Simulation summary

| Crystal | Method | Metal–substrate distance [angstrom] |
|---|---|---|
| Tl(0001) on CaSnO3(001) (orthorhombic perovskite structure) | r2SCAN+rVV10 | 2.24 |